{"formula": "SiH2CH2CHCH2* dissociation to SiHCH2CHCH2* + H* on the CoSi2(110) surface exposing both Co and Si", "xc": "rev-vdW-DF2", "r(Si···H) of the scissile bond in the transition structure [Å]": 2.41, "magnitude of the TS imaginary frequency with the slab atoms held fixed [cm-1]": 414, "net Bader charge of the adsorbate at the transition state [e]": -1.12, "ZPE(TS) − ZPE(reactant state) [eV]": -0.08}